Calculated properties

Hf4Nb4NiPd3 [I4mm, no. 107] by HISS (remark: doubtful: it includes the strain energy of another functional's geometry) -> mixing enthalpy with respect to P4/nmm HfNbPd and P4/nmm HfNbNi 9.529 meV per atom